Simulation summary

compound  space group  functional  elastic Debye temperature θD [K]
AuSc₂Mg  P4/mmm  DFT (PBEsol)  290.5
TiPTe  Immm  DFT (PBEsol)  465.9